Computed values

Calculations on BaCdIn3 (No. 119) (under uniaxial strain of -1% in the [100] direction) with r²SCAN yield a lattice parameter c of 12.41 Å, a volumetric mass density of 6.740 g/cm3, a mean nearest-neighbour (NN) spacing of 3.064 Å, a shortest Ba–neighbor distance in the first coordination shell of 3.719 Å, a largest Ba–ligand distance in the first coordination shell of 3.956 Å and a mean lateral strain ε_lat of 0.230 %. With r²SCAN, we obtain for AgSO4 (No. 82) (remark: doubtful) a lattice parameter c of 4.683 Å. With r2SCAN+D3(BJ), we obtain for ZnIn2GeO6 (No. 164) (remark: doubtful: two programs disagree under rVV10) a lattice parameter c of 14.09 Å. With HSE, we obtain for CsPbInCl6 (P312) (-1.6% uniaxial strain along [11-20]) (remark: doubtful: two programs disagree under PBEsol) a lattice parameter c of 7.569 Å. With r²SCAN, we obtain for V3Al (No. 123) (-2.4% biaxial strain parallel to (100)) a lattice parameter c of 5.708 Å, a volumetric mass density of 5.567 g/cm3, a mean nearest-neighbour (NN) spacing of 2.565 Å, a shortest Al–neighbor distance in the first coordination shell of 2.663 Å, a largest Al–ligand distance in the first coordination shell of 3.139 Å and an out-of-plane strain ε⊥ for the (100) orientation of 2.355 %. Calculations on Cd3SnSe4 (No. 121) (under uniaxial strain of -1% in the [100] direction) with HSE yield a lattice parameter c of 12.60 Å, a volumetric mass density of 5.140 g/cm3, a mean nearest-neighbour (NN) spacing of 2.698 Å, a shortest Sn–neighbor distance in the first coordination shell of 2.892 Å, a largest Sn–ligand distance in the first coordination shell of 2.892 Å and a mean lateral strain ε_lat of 0.434 %. With r²SCAN, we obtain for HfFeGa5 (No. 123) (under uniaxial strain of -1.2% in the [100] direction) a lattice parameter c of 6.655 Å, a volumetric mass density of 8.863 g/cm3, a mean nearest-neighbour (NN) spacing of 2.531 Å, a shortest Ga–neighbor distance in the first coordination shell of 2.390 Å, a largest Ga–ligand distance in the first coordination shell of 2.888 Å and a mean lateral strain ε_lat of 0.266 %. Calculations on kesterite Cu2ZnGeTe4 (under uniaxial strain of +2% in the [100] direction) with r²SCAN yield a lattice parameter c of 11.91 Å, a volumetric mass density of 5.886 g/cm3, a mean nearest-neighbour (NN) spacing of 2.585 Å, a shortest Te–neighbor distance in the first coordination shell of 2.559 Å, a largest Te–ligand distance in the first coordination shell of 2.650 Å and a mean lateral strain ε_lat of -0.692 %. In the lab, unstrained Cu2ZnGeTe4 (stannite, I-42m) shows a density of 6.067 g/cm³ (300 K, X-ray). Calculations on F (No. 64) with HSE06+D3 yield a lattice parameter c of 6.762 Å, a volumetric mass density of 2.027 g/cm3, a mean nearest-neighbour (NN) spacing of 1.389 Å, a shortest F–neighbor distance in the first coordination shell of 1.389 Å and a largest F–ligand distance in the first coordination shell of 1.389 Å. Measurements on F2 (solid) find a density of 1.9 g/cm³. With r2SCAN+D3(BJ), we obtain for ZrP2O6F2 (No. 164) (+3% biaxial strain parallel to (0001)) (remark: doubtful) a lattice parameter c of 5.414 Å. Calculations on BaCrNiAs2 (No. 119) (+3.6% biaxial strain parallel to (100)) with r²SCAN (remark: doubtful) yield a lattice parameter c of 13.69 Å, a volumetric mass density of 5.947 g/cm3, a mean nearest-neighbour (NN) spacing of 2.640 Å, a shortest As–neighbor distance in the first coordination shell of 2.424 Å, a largest As–ligand distance in the first coordination shell of 2.481 Å and an out-of-plane strain ε⊥ for the (100) orientation of -1.823 %. Calculations on Ga5P2As2Sb (No. 44) with r²SCAN (remark: doubtful: two programs disagree under PBEsol) yield a lattice parameter c of 28.33 Å.